formula; space group; case; functional; remark; result
PbSnSe2; R-3m; (11-20)-oriented surface, 8.7 Å slab; optB88-vdW; -; ionization potential 4.74 eV
zinc-blende SiGe; F-43m; (110) surface, 9.9 Å film, hydrogen-capped; PET-MAD-S 1.6 (machine-learned potential); -; γ (relative to bulk and molecular H2) 0.319 J/m²
C40 CrSi2; P6222; (0001)-oriented surface, 8.5 Å slab; DFT (PBE); doubtful; surface energy γ 1.90 J/m²
Ti2CoAl3; Pmm2; -; r2SCAN+rVV10; -; "density of states within about 0.4 eV of the Fermi energy 0.627 states/eV per atom; near-EF spin polarization -1.97 %; largest atomic spin magnetic moment 1.294 μB"